monoclinic Ga4LuY3 (space group Cm, #8) by MACE-MPA-0 (machine-learned potential) -> bulk modulus B 59 GPa
cubic ILi6O5Sb (space group F-43m, #216) by DFT (r2SCAN) -> frequency of the lowest Γ-point optical mode (negative values denote imaginary frequencies) 86.97 cm⁻¹, average electronic part of the relative permittivity 3.319, n_∞ (orientational average) 1.822, birefringence (n_e − n_o) 0.000
tetragonal Co5NbTi4 (space group P4/mmm, #123) by DFT-PBEsol -> total magnetic moment per atom 0.18 Bohr magnetons per atom
NiV (space group Pm-3m) by PBEsol+DMFT -> maximum dynamically screened moment of a d shell in the paramagnetic state 0.984 Bohr magnetons, highest instantaneous on-site magnetic moment of the d electrons 2.162 Bohr magnetons, quasiparticle mass renormalisation 1.915
NbAgRu (space group P63/mmc), on the lattice of NbCuAg by DFT (r2SCAN) -> average nearest-neighbor distance 2.605 Å, Ru-site bond length averaged over the 11 nearest neighbours 2.771 Å
orthorhombic CaSb2Sr2 (space group Cmc2_1, #36) by mBEEF -> heat of formation -1.11 eV per atom
orthorhombic Ag4HfMg (space group Cmmm, #65), pressure: 6 GPa by optB88-vdW -> electronic density of states near the Fermi level (within about 0.2 eV) 0.394 states/eV per atom
rhombohedral CaLa2O6V (space group R-3, #148) by hybrid DFT (HSE06) -> heat of formation -3.19 eV per atom
monoclinic AlBrClI (space group P2_1/m, #11) by PET-MAD-S 1.6+D3(BJ) (machine-learned potential) -> heat of formation -1.28 eV per atom
In3GaAs4 (space group P-4m2), +1.5% biaxial strain in the (110) plane, other dimensions held by LC-ωPBE -> strain energy 6.212 meV/atom, ⟨σ_∥⟩ (tension positive) 2.523 GPa
orthorhombic MgO6Pd3 (space group Cmmm, #65) by DFT-PBEsol -> frequency of the lowest Γ-point optical mode (negative values denote imaginary frequencies) 154.5 cm⁻¹, average κ_L at 300 K 29.32 W/mK, average lattice thermal conductivity of the isotopically pure crystal at 300 K 30.80 W/mK
Sr2AuAs (space group R-3m) by DFT (r2SCAN) -> conduction-band effective mass 0.24 mₑ